DFT results

crystal, symmetry, system, functional, formation energy [eV/atom]
NiAs-type ScTe, -, -, r2SCAN, -1.34
triclinic Ca3LaCr2Ti2O12, P1, -, r²SCAN+U, -3.18
rhombohedral Ti2Fe4Al3, R-3m, no spin, r2SCAN, -0.07
calcium-ferrite-type CaGa2O4, Pnma, -, r2SCAN, -2.45
Ca3La(CN2)2F5, Cm, -, HSE06, -2.42
tetragonal BaAgTeF, P4/nmm, -, r²SCAN+rVV10, -2.21
monoclinic Sc5SbTe5, C2/m, -, rev-vdW-DF2, -1.20
orthorhombic Cu2CdSiTe2S2, Fmm2, -, r²SCAN+rVV10, -0.37